First-principles data

| Compound | Symmetry | System | Functional | ΔH relative to Cmce [meV/atom] |
|---|---|---|---|---|
| carbon diselenide | P42/mnm, tetragonal | at 0.5 GPa, started as P41212 | DFT-LDA | 29.66 |
| CO2 | P42/mnm | at 6 GPa | r2SCAN+rVV10 | -1.210 |